Within r²SCAN+rVV10, tetragonal BiCdSbO6 in P42nm is found to have a volume of 12.9 Å³ per atom. Ba2GeN2 in P42/mbc was studied in DFT (r2SCAN), where its density ρ equals 5.62 g/cm3, its decomposition energy (negative if stable) equals 33 meV/atom and its cohesive energy (E_coh) equals 4.21 eV/atom.